Computed values

compound	symmetry	system	functional	remark	bond length d of the most stretched Ta–Ta pair at a tensile strain of 21% [Å]	bond length d of the most stretched Ta–Ta pair at a tensile strain of 24% [Å]	bond length d of the most stretched Ta–Ta pair at a tensile strain of 27% [Å]	bond length d of the most stretched Ta–Ta pair at a tensile strain of 30% [Å]	bond length d of the most stretched Ta–Ta pair at a tensile strain of 33% [Å]	bond length d of the most stretched Ta–Ta pair at a tensile strain of 36% [Å]
Ta	Im-3m	uniaxial deformation normal to the (100) planes, Poisson effect suppressed	r2SCAN	past the first instability in r2SCAN	3.997	4.096	4.195	4.294	4.393	4.492